Simulation summary

[r2SCAN] W₈Ru [I4/mmm], (110) face, 13.3 Å film: surface energy = 3.55 J m-2
[MACE-MPA-0 (machine-learned potential)] LaRh₆In₅ [Cmmm], (010) face, 6.8 Å film: surface energy = 1.12 J m-2
[WC] Sc₃Ga [Pm3̄m], (311) face, 7.8 Å film (remark: doubtful: it includes the strain energy of another functional's geometry): surface energy = 1.55 J m-2
[HSE06] Y2Rh2Zn [C2/c], (100) surface, 9.5 Å film (remark: doubtful: it includes the strain energy of another functional's geometry): surface energy = 1.35 J m-2
[r2SCAN] CuIn₂AsTe₂ [I4̄m2], (100) face, 8.7 Å film: surface energy = 0.45 J m-2
[HSE03] SrAgZnSi2 [I-4m2], (100) surface, 4.3 Å film (remark: doubtful: it includes the strain energy of another functional's geometry): surface energy = 0.94 J m-2
[MS0] BaSrTe₂ [P4/mmm], (110) face, 6.8 Å film: surface energy = 0.27 J m-2
[r²SCAN+SOC] GaSnBi [I4mm], (110) face, 12.2 Å film: surface energy = 0.26 J m-2
[PET-OMAD-S (machine-learned potential)] ScPd₄Au [Cmmm], (100) face, 4.0 Å film: surface energy = 1.68 J m-2
[r²SCAN+D3(BJ)] L12 VRh₃, (311) face, 4.5 Å film (remark: doubtful: it includes the strain energy of another functional's geometry): surface energy = 3.04 J m-2
[EAM (force field)] TaNi₅ [Cmmm], (100) face, 5.4 Å film: surface energy = 2.02 J m-2
[PET-OMat-S (machine-learned potential)] BaMg₂FeH₈ [P3̄m1], (101̄0) face, 11.7 Å film: surface energy = 0.41 J m-2
[EAM (force field)] MgPd₂Ag₆ [C2/m], (001) face, 18.0 Å film: surface energy = 1.27 J m-2
[HSE06] Ti₂Au₂C [R3̄m], (101̄1) face, 5.2 Å film (remark: doubtful: it includes the strain energy of another functional's geometry): surface energy = 1.63 J m-2
[HSE06] Na₅HCl₄ [R3̄m], (112̄0) face, 7.8 Å film: surface energy = 0.31 J m-2
[PBEsol] MoRu4Co [P-6m2], (11-20) surface, 5.4 Å film: surface energy = 3.34 J m-2
[PET-OMat-S (machine-learned potential)] Co2Pd2Ni3 [Imm2], (110) surface, 10.4 Å film: surface energy = 1.67 J m-2
[MACE-MPA-0 (machine-learned potential)] NbTi₂C₃ [P3̄m1], (112̄0) face, 9.2 Å film: surface energy = 3.12 J m-2
[HSE06] BaCaZn [P4/mmm], (110) face, 5.5 Å film (remark: doubtful: it includes the strain energy of another functional's geometry): surface energy = 0.40 J m-2
[MACE-MPA-0 (machine-learned potential)] TaWN [P31m], (101̄0) face, 9.0 Å film: surface energy = 2.24 J m-2
[PET-OMAD-S (machine-learned potential)] MgLaPd4In2 [R-3m], (11-20) surface, 9.1 Å film: surface energy = 1.05 J m-2
[r2SCAN] BaRu₂O₆ [P3̄1m], (112̄0) face, 7.9 Å film: surface energy = 0.70 J m-2
[r2SCAN] Ti₃CN₂ [P4/nmm], (100) face, 9.0 Å film: surface energy = 3.28 J m-2
[r²SCAN+SOC] ScW [P4/nmm], (001) face, 22.5 Å film: surface energy = 0.80 J m-2
[PBEsol] Sc₆ZnTe₂ [P6̄2m], (101̄0) face, 20.0 Å film: surface energy = 1.04 J m-2
[r2SCAN] OsTe₂ [Pnnm], (100) face, 10.5 Å film: surface energy = 1.68 J m-2
[SevenNet-l3i5 (machine-learned potential)] Rh₂Co₃ [R3̄m], (101̄1) face, 11.2 Å film: surface energy = 2.14 J m-2
[PBEsol] CaNiAsN [P4/nmm], (100) face, 5.5 Å film: surface energy = 1.20 J m-2
[HSE06] YbPt₃ [Pm3̄m], (111) face, 4.7 Å film (remark: doubtful: it includes the strain energy of another functional's geometry): surface energy = 1.19 J m-2
[AM05] SrLaPt₂As₂ [P3̄m1], (112̄0) face, 8.6 Å film (remark: doubtful: it includes the strain energy of another functional's geometry): surface energy = 1.16 J m-2
[r2SCAN] Sr₂MgZn [R3m], (112̄0) face, 9.5 Å film: surface energy = 0.54 J m-2
[WC] B2 CsH, (110) face, 15.8 Å film (remark: doubtful: it includes the strain energy of another functional's geometry): surface energy = 0.18 J m-2